Crystal & Space group & Functional & Result \\
\hline
Sr2MgZn2Sn2(PO4)4 & P1 & r²SCAN & mean atoms-in-molecules (AIM) basin volume for Sr 17.7 Å^3; mean atoms-in-molecules (AIM) basin volume for Mg 5.2 Å^3; mean atoms-in-molecules (AIM) basin volume for Zn 16.1 Å^3; mean atoms-in-molecules (AIM) basin volume for Sn 22.3 Å^3; mean atoms-in-molecules (AIM) basin volume for P 2.8 Å^3; mean atoms-in-molecules (AIM) basin volume for O 16.3 Å^3 \\
PuSe & R-3m & HSE & theoretical energy gap 0.00 eV \\
Pt4Sn12Bi & Im-3 & r²SCAN & zz component of the Sn electric-field-gradient tensor in its principal axis system 16.0 ×10²¹ V/m²; ηQ(Sn) 0.96; zz component of the Bi electric-field-gradient tensor in its principal axis system 0.00 ×10²¹ V/m² \\
Cu5Zn4In & P4/mmm & r²SCAN & Cu–Zn nearest-neighbor distance 2.53 Å; Cu–In nearest-neighbor distance 2.79 Å \\
NpSi & Pnma & r²SCAN & D(EF) 0.61 per eV per atom \\
Y2AgO4 & I4/mmm & r²SCAN & average partial charge on silver by Bader partitioning 0.86 e; average partial charge on yttrium by Bader partitioning 2.23 e; average partial charge on oxygen by Bader partitioning -1.33 e \\
antiperovskite Ce3AlC & - & r²SCAN & interband part of Im ε(ω) at a photon energy of 3 eV 12; interband part of Im ε(ω) at a photon energy of 5 eV 8.8 \\
Na3LiPu2S6 & C2/m & r2SCAN shifted to the HSE06 gap & refractive index at 589 nm normal to the ab plane 2.44; nb(589 nm) 3.12; n (E ∥ a, λ = 589 nm) 3.49 \\
C15H10CsNO4 & P21 & r2SCAN+rVV10 & formation energy per atom -0.36 eV per atom \\
Sr2Ni2Ge & R-3m & r2SCAN+rVV10 & orbital-resolved DOS at EF for Sr 4d (eV⁻¹ per Sr atom) 0.65; orbital-resolved DOS at EF for Ni 3d (eV⁻¹ per Ni atom) 0.52; orbital-resolved DOS at EF for Ge 4s (eV⁻¹ per Ge atom) 0.028; orbital-resolved DOS at EF for Ge 4p (eV⁻¹ per Ge atom) 0.37 \\
Ba2Zn4Ga & P21/m & r²SCAN & interband part of Im ε(ω) at a photon energy of 3 eV 11; interband part of Im ε(ω) at a photon energy of 5 eV 4.1 \\
Ca2La3Sb3O14 & R-3m & r2SCAN + spin-orbit coupling & spin splitting of the valence band 0.00 meV; valence-band spin-splitting coefficient α 0.00 eV Å; spin splitting of the conduction band 0.00 meV; k-linear conduction-band spin-splitting coefficient 0.00 eV Å \\
SrGa2Si2 & P-3m1 & r²SCAN & interband part of Im ε(ω) at a photon energy of 0.5 eV 6.5; interband part of Im ε(ω) at a photon energy of 0.75 eV 2.0; interband part of Im ε(ω) at a photon energy of 1 eV 2.6; interband part of Im ε(ω) at a photon energy of 1.25 eV 11; interband part of Im ε(ω) at a photon energy of 1.5 eV 17; interband part of Im ε(ω) at a photon energy of 2 eV 15 \\
Hf5VSi4 & P4/m & r²SCAN & zz component of the V electric-field-gradient tensor in its principal axis system -0.53 ×10²¹ V/m²; ηQ(V) 0.00; absolute value of eQV_zz/h at the vanadium nucleus 0.671 MHz; highest pure quadrupole resonance frequency of vanadium 0.144 MHz; zz component of the Si electric-field-gradient tensor in its principal axis system 2.25 ×10²¹ V/m²; ηQ(Si) 0.00 \\
Y3RhPt2InGe2 & Amm2 & r²SCAN & number of electrons in occupied 5s states per In atom 1.1; band center ε_5s − EF of occupied In states -5.99 eV; number of electrons in occupied 5p states per In atom 2.2; band center ε_5p − EF of occupied In states -2.59 eV; number of electrons in occupied 4s states per Ge atom 1.4; band center ε_4s − EF of occupied Ge states -8.84 eV \\
BaSrMgS3 & Pnma & r2SCAN+rVV10 & splitting of the top two valence bands 0.02 eV \\